Computed values

We ran rev-vdW-DF2 on atomic O adsorbed on Ru(0001) precovered with 1.9 (Cp) per nm² (1.59 nm² cell) (remark: this method missed its lab check on clean surfaces; the clean surface's cell may differ in width) and found that its E_ads − E_ads(clean surface), positive if weaker is 0.06 eV.